DFT results

reactant complex of the gas-phase ligand exchange B(CH3)3 + Si(CH3)3(N(CH3)2) → B(CH3)2(N(CH3)2) + Si(CH3)4, calculated as a singlet by r2SCAN-D4//ωB97X-D3(BJ) (remark: not checked against measurements) => enthalpy relative to the separated reactants at 298 K -34.7 kJ/mol
an intermediate of the gas-phase ligand exchange W((CH3)3CN)2(N(CH3)2)2 + BH3 → WH((CH3)3CN)2(N(CH3)2) + BH2N(CH3)2, singlet, with both the old and the new bonds by PBE0-D3(BJ)//ωB97X-D3(BJ) (remark: not checked against measurements) => enthalpy relative to the separated reactants at 298 K -167.7 kJ/mol
precursor complex in the gas-phase ligand metathesis of WOF4 with SiH(CH3)3 giving WH(O)F3 and SiF(CH3)3, calculated as a singlet by PBE0-D3(BJ)//ωB97X-D3(BJ) (remark: not checked against measurements) => enthalpy relative to the separated reactants at 298 K -38.4 kJ/mol
the reactant complex of the gas-phase ligand exchange WH3F3 + BH3 → WH4F2 + BH2F, singlet by r2SCAN-D4//ωB97X-D3(BJ) (remark: not checked against measurements) => enthalpy relative to the separated reactants at 298 K -119.0 kJ/mol
an intermediate of the gas-phase ligand exchange Sc(acac)3 + AlH3 → ScH(acac)2 + AlH2(acac), singlet, with both the old and the new bonds, off the path; acac: acetylacetonate by PBE0-D3(BJ)//ωB97X-D3(BJ) (remark: not checked against measurements) => enthalpy relative to the separated reactants at 298 K -111.9 kJ/mol
the reactant complex of the gas-phase protolysis Sc(Me-amd)Cp2 + N2H4 → Sc(NH2NH)Cp2 + HMe-amd, singlet; HMe-amd: N,N'-dimethylacetamidine, Me-amd: N,N'-dimethylacetamidinate by r2SCAN-D4//ωB97X-D3(BJ) (remark: not checked against measurements) => enthalpy relative to the separated reactants at 298 K -41.4 kJ/mol
exit-channel complex of the gas-phase GaHF2 + BH3 → GaH2F + BH2F ligand exchange, calculated as a singlet by ωB97M-V//ωB97X-D3(BJ) (remark: not checked against measurements) => enthalpy relative to the separated reactants at 298 K -150.0 kJ/mol
reactant complex of the gas-phase reaction Al(CH3CH(CH3)O)(CH3)2 + Si(NH2)(OSiH3)3 → Al(CH3CH(CH3)O)(CH3)(NH2) + Si(CH3)(OSiH3)3, singlet; second reactant: a molecular model of an amino group on oxide; surface modeled: silicon oxynitride by PBE0-D3(BJ)//ωB97X-D3(BJ) (remark: not checked against measurements) => enthalpy relative to the separated reactants at 298 K -111.4 kJ/mol
exit-channel complex of the gas-phase WOF4 + SiCl(CH3)3 → WOClF3 + SiF(CH3)3 ligand exchange, calculated as a singlet by PBE0-D3(BJ)//ωB97X-D3(BJ) (remark: not checked against measurements) => enthalpy relative to the separated reactants at 298 K -65.3 kJ/mol
intermediate minimum on the potential energy surface for the gas-phase ligand exchange Pt(CH2CHCH2)2 + AlH3 → PtH(CH2CHCH2) + AlH2(CH2CHCH2), singlet state, old and new bonds both present by PBE0-D3(BJ)//ωB97X-D3(BJ) (remark: not checked against measurements) => enthalpy relative to the separated reactants at 298 K -138.4 kJ/mol
an intermediate of the gas-phase oxidative addition Mo(CO)5 + HBr → MoHBr(CO)5, singlet, with both the old and the new bonds by PW6B95-D3(BJ)//ωB97X-D3(BJ) (ωB97X-V for some structures) (remark: not checked against measurements) => enthalpy relative to the separated reactants at 298 K -47.9 kJ/mol
product complex of Mo(N(CH3)2)4 + SiH2Cl2 → Mo(N(CH3)2)3(SiHCl2) + HN(CH3)2 (gas-phase silylation), calculated as a singlet by PW6B95-D3(BJ)//ωB97X-D3(BJ) (remark: not checked against measurements) => enthalpy relative to the separated reactants at 298 K -27.5 kJ/mol